Sr₂ScTaO₆ (C2/m, no. 12)
functional: GW (G0W0 from r²SCAN)
calculated direct band gap: 5.76 eV
renormalisation factor Z at the valence-band maximum: 0.76
spectral weight of the quasiparticle peak at the CBM: 0.81
calculated energy gap including spin-orbit interaction: 5.65 eV
calculated minimum direct band gap with spin-orbit coupling: 5.72 eV

SrSnF₆ (P312, no. 149)
functional: DFT-HSE06
calculated direct band gap: 8.06 eV
calculated energy gap including spin-orbit interaction: 8.03 eV
calculated minimum direct band gap with spin-orbit coupling: 8.05 eV